r2SCAN+rVV10 gives RbAuPaTe3 (space group Cmcm) a Pa spin moment magnitude (with SOC) of 0.98 Bohr magnetons.